Computed values

* RuCoNi (space group P2<sub>1</sub>/m, no. 11), (001) surface, 12.3 Å film: RPBE (remark: doubtful: it includes the strain energy of another functional's geometry) specific surface energy 2.3 J/m²